Calculated properties

Li2MgIn (Fm-3m), (110) surface, 9.4 Å film / HSE12s+SOC / work function: 3.6 eV
(110)-oriented Cr1 Rh8 surface (I4/mmm), 11.3 Å film / HISS / work function: 4.9 eV